| crystal | symmetry | system | theory | result |
|---|---|---|---|---|
| rhombohedral HfTiNbSe6 | #146 | - | r2SCAN+D3(BJ) | DOS near EF (about ±0.4 eV) 0.460 states/eV per atom; largest normal-mode wavenumber at the simulation cell's Brillouin-zone center 285.4 1/cm; formation energy referenced to the R-3 phases of Hf2NbSe6 and Ti2NbSe6 6.063 meV per atom |
| orthorhombic Zr3PdPt2Zn3In3 | #44 | - | r²SCAN | DOS near EF (about ±0.4 eV) 0.346 states/eV per atom; largest normal-mode wavenumber at the simulation cell's Brillouin-zone center 203.9 1/cm; formation energy referenced to the F-43m phases of ZrPtZnIn and ZrPdZnIn -1.550 meV per atom |
| tetragonal PtAu3 | #123 | - | r²SCAN | DOS near EF (about ±0.4 eV) 0.410 states/eV per atom |
| orthorhombic TaNb2Au6In3 | #65 | - | r²SCAN | DOS near EF (about ±0.4 eV) 0.423 states/eV per atom |
| hexagonal HfZrMoN3 | #186 | - | OFR2 | DOS near EF (about ±0.4 eV) 0.465 states/eV per atom |
| orthorhombic MgCuPtZn3 | #38 | - | WC | DOS near EF (about ±0.4 eV) 0.353 states/eV per atom |
| Hf3ZrV2N6 | P-6m2 | on the lattice of Hf3ZrNb2N6 | LDA | DOS near EF (about ±0.4 eV) 0.544 states/eV per atom |
| orthorhombic ordered Ba0.5Sr0.5CuSb | #44 | - | GGA-PBEsol | DOS near EF (about ±0.4 eV) 0.227 states/eV per atom; largest normal-mode wavenumber at the simulation cell's Brillouin-zone center 190.7 1/cm; formation energy referenced to the P63/mmc phases of BaCuSb and SrCuSb 7.820 meV per atom |